Calculations on a Ti atom occupying a Hf lattice site complexed with interstitial N in monoclinic HfO2 (net magnetization 0 μB (q = -1), 1 μB (q = -2), metastable geometry for q = -1) with DD-r2SCAN + one-dimensional multiphonon theory with HSE06 coupling (remark: one charge is never the lowest (negative U); depends on where the coupling is taken; such values missed their lab check badly, and real capture can be far faster) yield a direct multiphonon electron capture cross-section at room temperature, charge state -1 of 1.5e-19 cm².
Calculations on anatase TiO2 with 1 Y for Ti and 1 P for Ti in 16 formula units (lowest arrangement found, stress-free, space group Pm, the ideal anatase cell's axes a ≤ b) with PBEsol (remark: the same calculation in r2SCAN+rVV10 missed its lab check; the cell is polar, so this may be a frozen ferroelectric's response) yield an ω_soft (E ∥ a) of 47 1/cm, a soft phonon frequency for polarization along b of 112 1/cm, an ω_soft (E ∥ c) of 279 1/cm, a soft-mode share of the a-axis lattice permittivity of 0.40, a soft-mode fraction of the ionic dielectric tensor component ε_ion,bb of 0.13 and a fractional soft-mode contribution to ε_ion along c of 0.12.
Calculations on vacancy-assisted Pt migration in Ni2Si (space group Pnma) (substitutional on the Ni site, paired with a Ni vacancy, b < a < c setting) with r²SCAN (remark: this method missed its lab check) yield an activation energy of diffusion at a fixed vacancy concentration of 1.17 eV.
With r2SCAN+rVV10, we obtain for the perovskite compound KNbO3 ((111) epilayer, biaxial strain +2%, SG Cm) (remark: not checked against measurements) an O character of the VBM of 1, a Nb contribution to the conduction band minimum of 0.80 and an O contribution to the conduction band minimum of 0.18.
With RPBE on r2SCAN geometries, we obtain for a recoiling N atom in GaN (space group P63mc) (wurtzite, PKA bonded to 4 Ga, 192-atom supercell at 0 K, launched away from a bonded neighbor about 3° off that bond axis, 68° from the direction to a bonded neighbor, 107° from the c axis, impact parameter 1.4 Å with the N atom 4.3 Å ahead, single trajectory at a PKA energy of 17.2 eV) (remark: not checked against measurements) a highest potential energy of any trajectory frame, referenced to the ideal crystal of 13.26 eV.
Calculations on a superlattice of alternating (001) layers of rock-salt MgO and ZnO (1/1 stacking of cation planes, stress-free, space group P4/mmm, pseudocubic axes a ≤ b, single domain, 0 K, fixed strain) with LDA (remark: not checked against measurements; r2SCAN+rVV10 misses the rise in permittivity seen in real (Be,Mg)O films) yield a cross-plane relative permittivity εr between applied fields of ±1 MV/cm of 14.8, an out-of-plane polarisation induced by a field of 1 MV/cm of 1.22 μC/cm² and a stored energy density U at 1 MV/cm along the stacking direction of 0.61 J/cm³.
Calculations on the reaction I(g) → I(surface) on initially bare Ru(0001), after adsorbing 4.0 I per nm² (0.76 nm² cell) with RPBE//r2SCAN+rVV10 (remark: r2SCAN+rVV10 missed its lab check) yield an average reaction energy from zero to this coverage of -2.85 eV.
Calculations on N on O's site in amorphous Ga-Zn oxide (Ga:Zn = 1:2) (at an O site originally bonded to Ga at 1.86 Å, Ga at 1.88 Å, Zn at 1.96 Å, Fermi level at the conduction band minimum, against ½N2 and ½O2) with HSE06 (remark: a learned potential made the glass; not checked against measurements, and a related check on crystals missed; a single hole may be bound too weakly; one site in one model) yield a formation energy in charge state 0 of 4.45 eV.
Calculations on a Ca atom occupying a Zr lattice site complexed with a F atom occupying an O lattice site in monoclinic ZrO2 (space group P21/c) (charge 0, spin 1/2, on the O site with 3 Zr at a mean 2.09 Å, about C1 symmetry, nucleus: Ca with 1 F at 2.23 Å and 6 O at 2.26 to 2.40 Å, part of the defect, 2.36 Å from the atom with the most spin) with DD-PBE0 on HSE06 geometries (remark: this charge is never the stable one; the isotropic part lacks core polarization) yield an isotropic hyperfine coupling constant a_iso of ⁴³Ca of -10.4 MHz and an anisotropic ⁴³Ca hyperfine constant b (A∥ = a + 2b) of -2.46 MHz.
With r2SCAN ΔSCF on r2SCAN+rVV10 geometries, we obtain for a Si atom (in SiH3; bonded to 3 H, and to 3 Cu of the surface) of reacted Si2H6 (split into SiH3 (on Cu and O) and SiH3 (on Cu)) on bare Cu2O(111) (coverage 0.81 per nm²) (remark: its lab check passed, but had no case like this; another termination may be more stable; the surface is metastable, as it has a lower form; includes a rearrangement of the slab; other products may be lower) a Si 2p3/2 core-level binding energy (CLBE, from the surface's pre-adsorption vacuum level, aligned to one measured peak) of 105.39 eV.
Calculations on cleavage of the Si–O bond in Si(OH)2F-OH by HF in combination with HCl, in aqueous solution (associative route in 1 M pre-associated etchant with 3 extra explicit solvent waters) with ωB97M-V/SMD//B3LYP-D4 (remark: this method missed its lab check) yield a relative Gibbs energy of the pre-reactive complex (25 °C, separated reactants as zero) of 15.7 kJ/mol, a free energy of TS1 (Si–F formation with H transfer) relative to the isolated reactants at 25 °C of 43.8 kJ/mol, a free-energy difference at 25 °C (first intermediate, an adduct, minus separated reactants) of 22.5 kJ/mol, a Gibbs free energy change from the separated reactants to the second intermediate, an adduct, at 25 °C of 8.8 kJ/mol, a TS3 free energy vs. free reactants (Si-O bond rupture, 25 °C) of 14.0 kJ/mol and a G(product complex) − G(separated reactants) at 25 °C of -9.0 kJ/mol.
Calculations on the recoil ejection of WH from the surface of clean W(110) surface after addition of 14.2 H/nm² (WH with its shared ligands kicked outward normal to the surface, its W bonded to 10 surface W and 2 surface H atoms, its H atoms making 2 bonds to surface W, W 1.10 Å under the uppermost atom, 0.85 nm², 0 K, one run at 11.74 eV recoil, fragment being the kicked atoms carrying any ligands that held on, minus any that split away) with r2SCAN molecular dynamics yield a retarding force on the leaving fragment at 164.26 fs of 0.56 eV/Å, a retarding force on the leaving fragment at 211.7 fs of 0.70 eV/Å and a retarding force on the leaving fragment at 263.62 fs of 0.22 eV/Å.